DFT results

[Boltzmann transport at a constant relaxation time (r2SCAN's bands fitted to HSE06's, with spin-orbit coupling)] ordered Cd0.8Zn0.2S (Cmc2_1, #36), temperature: 600, bands: hse06, doping: 21: power factor S²σ at optimal hole doping at 600 K for a relaxation time of 10 fs = 28.2 μW/(cm K²), best-axis power factor S²σ at optimal hole doping at 600 K for a relaxation time of 10 fs = 34.0 μW/(cm K²), best-to-worst-axis S²σ ratio at 600 K, at the hole concentration that maximizes the best-axis S²σ = 2.0